Computed values

According to r2SCAN meta-GGA, the F<sub>O</sub>–N<sub>O</sub> center in hexagonal La<sub>2</sub>O<sub>3</sub> (P-3m1) (q = -2, at one 6-coordinate O site and one 4-coordinate O site, point group C1) has a mean distance from N to 2 La neighbours (for the defect's N, 70-site cell, one k-point) of 2.290 Å, a mean distance from F to 3 La neighbours (for the defect's F, 70-site cell, one k-point) of 2.741 Å and a net spin moment of 0 μB.